Calculated properties

anisotropic Eliashberg theory in r²SCAN predicts that SrAuAl (P213) has an anisotropic Eliashberg T_c (r2SCAN) of 0.0 K.
anisotropic Eliashberg theory in r²SCAN gives LuRu2Si2 (I4/mmm) an anisotropic Eliashberg T_c (r2SCAN) of 0.0 K.
anisotropic Eliashberg theory in r²SCAN gives ScZrMoTc3 (R3m) an anisotropic Eliashberg T_c (r2SCAN) of 8.6 K.
anisotropic Eliashberg theory in r²SCAN predicts that Zr6OsPb2 (P-62m) has an anisotropic Eliashberg T_c (r2SCAN) of 8.2 K.